Relaxed structures from a DFT study of the gas-phase protolysis Ta(N(CH3)2)5 + HCOOH → Ta(N(CH3)2)4(HCOO) + HN(CH3)2

They can include metastable forms and fragments. Learned potentials proposed many of the starting structures.

A free molecule (9 C, 25 H, 4 N, 2 O and 1 Ta atoms, singlet), relaxed in ωB97X-D3(BJ):
41
pbc="F F F"
Ta -0.246 -0.132 -0.072
C -1.965 0.836 -2.624
H -2.38 1.852 -2.773
H -1.7 0.445 -3.626
H -2.765 0.213 -2.207
N -0.814 0.868 -1.748
C 0.171 1.816 -2.258
H 1.046 1.877 -1.594
H 0.528 1.524 -3.264
H -0.26 2.832 -2.34
C 0.535 -2.661 1.505
H 1.304 -2.673 0.721
H 1.02 -2.855 2.481
H -0.156 -3.504 1.305
N -0.162 -1.388 1.516
C -1.175 -1.362 2.556
H -1.938 -2.152 2.404
H -0.725 -1.523 3.554
H -1.701 -0.396 2.565
C 0.379 1.534 2.425
H 1.174 2.305 2.44
H -0.361 1.807 3.2
H 0.82 0.568 2.695
N -0.244 1.467 1.11
C -0.882 2.74 0.794
H -1.629 3.001 1.567
H -1.393 2.688 -0.173
H -0.138 3.559 0.763
C 2.769 -0.247 0.232
H 3.477 0.469 -0.228
H 2.46 0.16 1.204
H 3.319 -1.189 0.42
N 1.622 -0.469 -0.625
C 1.976 -1.036 -1.912
H 1.081 -1.157 -2.537
H 2.444 -2.032 -1.796
H 2.693 -0.385 -2.447
O -0.898 -2.097 -1.205
C -2.067 -1.879 -0.821
H -2.881 -2.597 -1.043
O -2.34 -0.826 -0.163

The products' complex (11 C, 32 H, 5 N, 2 O and 1 Ta atoms, singlet), relaxed in ωB97X-D3(BJ):
51
pbc="F F F"
Ta -0.114 0.158 0.184
C 0.403 -2.609 -1.811
H 1.12 -2.211 -2.54
H -0.087 -3.491 -2.26
H 0.953 -2.927 -0.921
N -0.589 -1.583 -1.462
C -1.29 -1.13 -2.673
H -1.616 -1.986 -3.289
H -2.172 -0.547 -2.392
H -0.629 -0.488 -3.272
C 0.986 -2.451 1.57
H 0.505 -3.43 1.377
H 1.469 -2.523 2.565
H 1.779 -2.3 0.825
N 0.033 -1.359 1.541
C -0.918 -1.504 2.632
H -0.394 -1.598 3.603
H -1.578 -0.629 2.694
H -1.547 -2.404 2.504
C 0.426 2.63 -1.484
H 0.084 3.637 -1.173
H 0.636 2.681 -2.57
H 1.367 2.427 -0.957
N -0.581 1.622 -1.178
C -1.836 2.012 -1.786
H -2.647 1.337 -1.49
H -2.128 3.035 -1.474
H -1.768 2.024 -2.892
C 2.268 0.028 -1.784
H 1.427 0.04 -2.49
H 2.903 -0.852 -2.003
H 2.881 0.927 -1.985
N 1.793 0.023 -0.417
C 2.895 0.161 0.519
H 3.665 -0.616 0.348
H 2.549 0.065 1.555
H 3.388 1.148 0.415
C -0.633 2.784 1.675
H -1.165 2.952 0.734
H -1.366 2.865 2.5
H 0.109 3.595 1.814
N 0.005 1.475 1.691
C 0.628 1.262 2.986
H 1.412 2.021 3.174
H 1.085 0.268 3.047
H -0.113 1.348 3.805
O -2.205 -0.048 0.277
C -3.087 -0.992 0.356
H -4.063 -0.649 0.768
O -2.938 -2.159 0.022
H -1.302 -2.037 -0.879

The reactants' complex (11 C, 32 H, 5 N, 2 O and 1 Ta atoms, singlet), relaxed in ωB97X-D3(BJ):
51
pbc="F F F"
Ta -0.154 0.017 -0.168
C -0.822 -2.364 1.523
H -1.338 -3.286 1.193
H -1.597 -1.63 1.79
H -0.249 -2.601 2.439
N 0.041 -1.847 0.477
C 0.959 -2.838 -0.039
H 1.617 -3.227 0.76
H 0.417 -3.699 -0.475
H 1.601 -2.406 -0.819
C 1.569 1.917 1.803
H 2.108 1.827 2.766
H 2.308 1.816 0.998
H 1.141 2.939 1.77
N 0.544 0.887 1.68
C -0.269 0.871 2.893
H 0.317 0.533 3.771
H -1.133 0.202 2.784
H -0.661 1.876 3.139
C -1.399 -2.055 -2.197
H -1.404 -2.664 -1.285
H -2.45 -1.948 -2.535
H -0.868 -2.62 -2.989
N -0.784 -0.763 -1.962
C -0.913 0.042 -3.165
H -1.977 0.198 -3.434
H -0.429 -0.446 -4.035
H -0.457 1.031 -3.032
C -2.173 2.148 0.747
H -2.64 2.798 -0.018
H -1.232 2.616 1.064
H -2.851 2.124 1.621
N -1.937 0.817 0.223
C -3.17 0.193 -0.226
H -3.011 -0.861 -0.488
H -3.59 0.702 -1.114
H -3.933 0.227 0.575
C 2.175 0.598 -2.007
H 2.015 0.885 -3.064
H 2.197 -0.497 -1.947
H 3.167 0.961 -1.686
N 1.128 1.135 -1.162
C 1.004 2.575 -1.247
H 0.769 2.895 -2.281
H 1.938 3.083 -0.943
H 0.198 2.941 -0.594
O 3.254 -0.751 0.532
C 3.204 -1.188 1.662
H 4.004 -1.83 2.09
O 2.232 -0.987 2.523
H 1.532 -0.347 2.091
